We ran r2SCAN+rVV10 on rocksalt RbH and found that its mean on site force constant (Rb) is 25 N/m and its mean on site force constant (H) is 20 N/m.
We ran r2SCAN on Ti6O11(OH)2 (C2/m) and found that its mean on site force constant (Ti) is 393 N/m, its mean on site force constant (O) is 252 N/m and its mean on site force constant (H) is 256 N/m.
When ZnSeO3 (Pnma) is calculated with r2SCAN, the mean on site force constant (Zn) is 105 N/m, the mean on site force constant (Se) is 520 N/m and the mean on site force constant (O) is 211 N/m.
When BaCu2SiSe3S (P1) is calculated with r2SCAN+rVV10, the mean on site force constant (Ba) is 66 N/m, the mean on site force constant (Cu) is 64 N/m, the mean on site force constant (Si) is 250 N/m, the mean on site force constant (Se) is 135 N/m and the mean on site force constant (S) is 138 N/m.
When SrGa4S7 (Pmn21) is calculated with r2SCAN, the mean on site force constant (Sr) is 31 N/m, the mean on site force constant (Ga) is 192 N/m and the mean on site force constant (S) is 145 N/m.
We ran r2SCAN on hexagonal RbZnF3 and found that its mean on site force constant (Rb) is 48 N/m, its mean on site force constant (Zn) is 173 N/m and its mean on site force constant (F) is 84 N/m.
We ran r2SCAN on M'-type GdTaO4 and found that its mean on site force constant (Gd) is 216 N/m, its mean on site force constant (Ta) is 583 N/m and its mean on site force constant (O) is 226 N/m.
When Ca2PtGaO6 (P21/c) is calculated with r2SCAN, the mean on site force constant (Ca) is 125 N/m, the mean on site force constant (Pt) is 693 N/m, the mean on site force constant (Ga) is 209 N/m and the mean on site force constant (O) is 191 N/m.
When Ni4B3 (C2/c) is calculated with r2SCAN, the mean on site force constant (Ni) is 192 N/m and the mean on site force constant (B) is 186 N/m.
When Hf5Te4 (I4/m) is calculated with r2SCAN, the mean on site force constant (Hf) is 150 N/m and the mean on site force constant (Te) is 139 N/m.
We ran r2SCAN+U on MnB2O4 (C2/c) and found that its mean on site force constant (Mn) is 134 N/m, its mean on site force constant (B) is 500 N/m and its mean on site force constant (O) is 374 N/m.
When α-ZnC2O4·2H2O is calculated with r2SCAN+rVV10, the mean on site force constant (Zn) is 157 N/m, the mean on site force constant (H) is 265 N/m, the mean on site force constant (C) is 881 N/m and the mean on site force constant (O) is 482 N/m.